Simulation summary

Calculations on a neutral Nb vacancy (site 4 of 5) in RhNb14Ta (P4/mmm) (32 atoms per supercell, pure elements as reference) with DFT-HSE06 (remark: doubtful: it includes the strain energy of another functional's geometry) yield a defect formation energy of 2.3 eV.

Calculations on the (100) surface of SnNiBaGe2 (I4mm) (4.6 Å slab) with BEEF-vdW yield a mean density of states in a window of roughly ±0.2 eV centred on EF of 0.692 states/eV per atom.

With r²SCAN+SOC, we obtain for a neutral S vacancy (site 2 of 4) in InNb6S8 (P3) (cell size N_atoms = 30) a mean density of states in a window of roughly ±0.4 eV centred on EF of 0.337 states/eV per atom.

Calculations on a neutral Al vacancy in Al4Ni2CoTi (P4/mmm) (32 atoms per supercell, pure elements as reference) with DFT-PBEsol yield a defect formation energy of 2.2 eV.

With AM05, we obtain for the (100) surface of ZrScS (P4/nmm) (3.6 Å slab) (remark: doubtful: it includes the strain energy of another functional's geometry) a surface energy σ of 1.5 J m-2.

With DFT (LDA), we obtain for the (100) surface of Al2Ga3P5 (C2) (12.9 Å slab) a VBM depth below vacuum of 5.0 eV.

With DFT-r2SCAN, we obtain for Mg6Ir4ZnCdSi4 (Cm) a theoretical density of 7.623 g/cm^3, an average nearest-neighbor distance ⟨dNN⟩ of 2.577 Å, an a-axis length of 18.96 Å, a lattice parameter b of 4.157 Å, a unit-cell edge length c of 7.194 Å and a ∠(a, c) of the conventional cell of 112.2 °.

Calculations on Mg2Sb3As (Cm) with DFT-r2SCAN yield a mixing energy relative to MgSb2 and MgAs2 in the Cmce structure of 8.182 meV per atom.

With DFT-HSE06, we obtain for a neutral Sb vacancy in Al5PSb4 (I-4) (cell size N_atoms = 40) a calculated largest gap near EF of 0.671 eV.

With DFT-HSE06, we obtain for a neutral Ca vacancy (next to 4 Ca and 12 Pt) in Pt8LaCa3 (P3m1) (36 atoms per supercell, pure elements as reference) (remark: doubtful: it includes the strain energy of another functional's geometry) a defect formation energy of 2.3 eV.

Calculations on Ag7Zn2Ga2 (Imm2) with PET-OMAD-S (machine-learned potential) (remark: doubtful: it relaxed to a cell whose proportions differ from the given one's by over 8%; without LO-TO splitting) yield a highest optical phonon frequency at Γ of 191 cm⁻¹.

With DFT-r2SCAN, we obtain for Zn substituting for Ge in Zr3PdAl3Ge2 (P31m) (1 in 6) an a-axis length of 6.745 Å, a unit-cell edge length c of 3.978 Å, an average of the 9 shortest interatomic distances from the doping site of 2.745 Å and a change in cell volume per atom of -0.378 %.

Calculations on an Al-for-Ni substitution (site 5 of 5) in Cu2Ni5Co3 (P3m1) (with 20% aluminum) with PBEsol+SOC yield a mean density of states in a window of roughly ±0.4 eV centred on EF of 1.080 states/eV per atom, a maximum local spin moment of 1.741 Bohr magnetons and a largest absolute orbital contribution to an atom's magnetic moment of 0.080 Bohr magnetons.

Calculations on the (010) surface of Ca5SrS6 (C2/m) (6.0 Å slab) with r²SCAN+D3(BJ)-ATM yield a surface energy σ of 1.3 J m-2.

With WC, we obtain for the (010) surface of Al3PAs2 (Imm2) (17.9 Å slab) a surface energy σ of 0.9 J m-2.

With HSEsol, we obtain for the (010) surface of sodium nickelate (NaNiO2) (P2_1/c) (13.5 Å slab) a maximum local spin moment of 1.588 Bohr magnetons.

Calculations on PtHf2Ge2 (C2/m) with DFT-PBEsol yield a volume per atom of 17 Å³/atom.

Calculations on RaB2SnO6 (R-3) with PBEsol0 yield a calculated largest gap near EF of 6.153 eV and a calculated energy gap between occupied and unoccupied states of 6.153 eV.

With HSE12, we obtain for W6ZrB7 (C2/c) (far configuration) (remark: doubtful: it includes the strain energy of another functional's geometry) a pair interaction energy E_int (negative values indicate attraction) of 0.011 eV.

Calculations on a Sb-for-Cr substitution (next to 5 Cr and 7 Ga) in Ga4Cr3 (C2/m) (on 1 of 18 sublattice sites) with DFT-r2SCAN (remark: doubtful: the cells may be in different spin or electronic states, so their differences needn't come from the stated change) yield a mean density of states in a window of roughly ±0.4 eV centred on EF of 0.524 states/eV per atom.

Calculations on the (100) surface of Zn3Pt (Pmmn) (6.5 Å slab) with DFT-HSE06 yield a calculated band-gap energy of 0.0 eV.

With r²SCAN+SOC, we obtain for Fe substituting for Ni in WCo2Ni (P4/mmm) (1 in 8) (remark: doubtful: the average over energy may be far from the value at the Fermi level itself, and can even change the other way) a mean density of states in a window of roughly ±0.4 eV centred on EF of 0.752 states/eV per atom.

Calculations on the (101) surface of Zr4CuAs (P4/mcc) (6.2 Å film) with HSE12 (remark: doubtful: it includes the strain energy of another functional's geometry) yield a surface energy σ of 1.8 J m-2.

Calculations on a Pb-for-In substitution (site 2 of 8) in In8N5As3 (P3m1) (on 1 of 24 sublattice sites) with DFT-HSE06 yield a mean density of states in a window of roughly ±0.4 eV centred on EF of 0.111 states/eV per atom.

With r²SCAN+SOC, we obtain for an Al-for-Ge substitution (site 3 of 3) in SnGe3SeTe3 (Cm) (on 1 of 18 sublattice sites) (remark: doubtful: it includes the strain energy of another functional's geometry) a ΔE_sub of -0.2 eV.

With PET-MAD-S 1.6 (machine-learned potential), we obtain for CdPb2SnS4 (P4/mmm) a Voigt–Reuss–Hill shear modulus of 28.46 GPa, a Hill-averaged Young's modulus of 73.72 GPa, a largest normal-mode wavenumber at the simulation cell's Brillouin-zone center of 151.3 cm⁻¹, a Voigt-Reuss-Hill Poisson ratio ν_VRH of 0.295, a longitudinal sound velocity vl (polycrystalline) of 3.885 km/s and a transverse elastic wave velocity in the polycrystal of 2.095 km/s.

With DFT-PBEsol, we obtain for Al3GaFe4 (Pmmm) a mean density of states in a window of roughly ±0.4 eV centred on EF of 1.111 states/eV per atom, a spin polarization near the Fermi level of -56.63 %, a Voigt–Reuss–Hill shear modulus of 103.8 GPa, a Hill-averaged Young's modulus of 263.6 GPa, a maximum local spin moment of 0.948 Bohr magnetons and a Voigt-Reuss-Hill Poisson ratio ν_VRH of 0.270.

With DFT-r2SCAN, we obtain for a Ta-for-Sc substitution in Al2Ni2Sc (P4/nmm) (on 1 of 8 sublattice sites) a ΔE_sub of 1.6 eV.

With BLYP, we obtain for In substituting for Bi in Ba2BiTaO6 (R-3) (1 in 4) (remark: doubtful: it includes the strain energy of another functional's geometry) a ΔE_sub of -0.9 eV.

With PBEsol+SOC, we obtain for the (100) surface of MoZrO4 (Cmmm) (6.7 Å slab) a mean density of states in a window of roughly ±0.2 eV centred on EF of 0.376 states/eV per atom, a maximum local spin moment of 1.639 Bohr magnetons and a largest absolute orbital contribution to an atom's magnetic moment of 0.064 Bohr magnetons.

With DFT-r2SCAN, we obtain for a neutral Se vacancy in a sheet of TaHf2Se6 (cell size N_atoms = 36) (remark: doubtful) a vacuum work function of 4.8 eV.

With DFT-HSE06, we obtain for a sheet of Mn2GeBr6 (C2/m) (1 layer) (remark: doubtful: the result may have an error that comes from the set-up or the analysis) an average electron effective mass of 0.57 m_0.